copper scandium oxide (R-3m), fixed CuInO2 cell / GGA-PBE / mean nearest-neighbor separation 1.966 Å / ⟨d⟩ from the Sc site to its 6 NNs 2.197 Å
KLaTi2O6 (P4/mmm), -3% biaxial strain in the (100) plane / GGA-PBE / calculated energy band gap 1.79 eV
RbBr (F-43m) / MACE-MPA-0 (machine-learned potential) / formation energy -1.77 eV per atom [lab value: RbBr (Fm-3m): formation enthalpy -389 kJ/mol (298 K)]
C5 Si3 Zr2 (P3m1) / PET-OMat-S (machine-learned potential) / V/N 12.8 Å3/atom